{"compound": "bare NiAl(110)", "system": "ordered monolayer of the sulfonic acid C4H10O3S (R-SO3H → RSO3* + ½ H2, R = butyl), 3.46 molecules per nm², 2 per cell", "method": "rev-vdW-DF2", "number of gauche bonds in the tails [per cell]": 0, "mean number of bonds to the surface [per molecule]": 2, "mean bond length from the molecule's O to the surface's Al [Å]": 1.92}
{"compound": "bare Ru(10-10) substrate", "system": "ordered monolayer of the thiol C4H10S (R-SH → RS* + ½ H2, R = butyl), 4.36 molecules per nm², 1 per cell", "method": "rev-vdW-DF2", "number of gauche bonds in the tails [per cell]": 0, "mean number of bonds to the surface [per molecule]": 2, "mean bond length from the molecule's S to the surface's Ru [Å]": 2.35}
{"compound": "bare tetragonal SrTiO3(001), SrO-ended", "system": "ordered monolayer of the thiol C4H10S (R-SH → RS* + H*, R = butyl, H* on a surface anion), 3.3 molecules per nm², 1 per cell", "method": "rev-vdW-DF2", "number of gauche bonds in the tails [per cell]": 0, "mean number of bonds to the surface [per molecule]": 2, "mean bond length from the molecule's S to the surface's Sr [Å]": 3.01}
{"compound": "bare Ag(111) substrate", "system": "ordered monolayer of the phosphonic acid C11H26NO3P (R-PO(OH)2 → RPO3H* + ½ H2, R = 11-aminoundecyl), 4.63 molecules per nm², 1 per cell", "method": "rev-vdW-DF2", "number of gauche bonds in the tails [per cell]": 0, "mean number of bonds to the surface [per molecule]": 3, "mean bond length from the molecule's O to the surface's Ag [Å]": 2.40}
{"compound": "clean AlN(10-10) surface", "system": "ordered monolayer of the alcohol C8H18O (R-OH → RO* + H*, R = octyl, H* on a surface anion), 4.32 molecules per nm², 2 per cell", "method": "rev-vdW-DF2", "number of gauche bonds in the tails [per cell]": 0, "mean number of bonds to the surface [per molecule]": 1, "mean bond length from the molecule's O to the surface's Al [Å]": 1.75}
{"compound": "bare Au(111)", "system": "ordered monolayer of the amine C10H6F17N (R-NH2 → RNH2*, R = 1H,1H,2H,2H-perfluorodecyl), 3.43 molecules per nm², 1 per cell", "method": "rev-vdW-DF2", "remark": "without the herringbone reconstruction", "number of gauche bonds in the tails [per cell]": 0, "mean number of bonds to the surface [per molecule]": 1, "bond length from the molecule's N to the surface's Au [Å]": 2.40}
{"compound": "bare Ir(111) substrate", "system": "ordered monolayer of the alcohol C8H18O (R-OH → RO* + ½ H2, R = octyl), 3.93 molecules per nm², 1 per cell", "method": "rev-vdW-DF2", "number of gauche bonds in the tails [per cell]": 0, "mean number of bonds to the surface [per molecule]": 1, "bond length from the molecule's O to the surface's Ir [Å]": 2.00}
{"compound": "bare WC(0001), ending in W", "system": "ordered monolayer of the amine C10H6F17N (R-NH2 → RNH2*, R = 1H,1H,2H,2H-perfluorodecyl), 3.42 molecules per nm², 1 per cell", "method": "rev-vdW-DF2", "number of gauche bonds in the tails [per cell]": 0, "mean number of bonds to the surface [per molecule]": 1, "bond length from the molecule's N to the surface's W [Å]": 2.33}
{"compound": "clean RuO2(110) surface", "system": "ordered monolayer of the alcohol C8H18O (R-OH → RO* + H*, R = octyl, H* on a surface anion), 3.4 molecules per nm², 2 per cell", "method": "rev-vdW-DF2", "remark": "r2SCAN+rVV10's magnetism here may be an artefact; without spin, though the layer may be magnetic", "number of gauche bonds in the tails [per cell]": 0, "mean number of bonds to the surface [per molecule]": 1, "mean bond length from the molecule's O to the surface's Ru [Å]": 1.96}
{"compound": "4H-SiC(0001) surface with 1 ML OH (one per outermost Si atom)", "system": "ordered monolayer of the aminosilane C16H34F3NSi (O-H* + R-SiMe2(NMe2) → O-SiMe2R* + HNMe2, R = 12,12,12-trifluorododecyl), 3.05 molecules per nm², 1 per cell", "method": "rev-vdW-DF2", "remark": "on the hexagonally stacked one of this polytype's two terraces; the reference surface relaxed to a lower form", "number of gauche bonds in the tails [per cell]": 0, "mean number of bonds to the surface [per molecule]": 1, "bond length from the molecule's Si to the surface's O [Å]": 1.69}
{"compound": "bare rutile TiO2(110)", "system": "ordered monolayer of the thiol C12H23F3S (R-SH → RS* + H*, R = 12,12,12-trifluorododecyl, H* on a surface anion), 2.61 molecules per nm², 1 per cell", "method": "rev-vdW-DF2", "remark": "sensitive to the slab's thickness", "number of gauche bonds in the tails [per cell]": 0, "mean number of bonds to the surface [per molecule]": 1, "bond length from the molecule's S to the surface's Ti [Å]": 2.41}
{"compound": "bare Pt(111) substrate", "system": "ordered monolayer of the phosphonic acid C11H23O3P (R-PO(OH)2 → RPO3H* + ½ H2, R = undec-10-enyl), 3.75 molecules per nm², 1 per cell", "method": "rev-vdW-DF2", "number of gauche bonds in the tails [per cell]": 0, "mean number of bonds to the surface [per molecule]": 2, "mean bond length from the molecule's O to the surface's Pt [Å]": 2.17}